DFT results

The vacancy–Si complex (V_Sb–Si_Sb) in cubic GaSb (q = +2, point group Cs) was studied in HSE06 at r2SCAN's lattice, where its mean Si–Ga distance over 4 neighbors of the defect Si atom in a 64-site cell with one k-point equals 2.423 Å.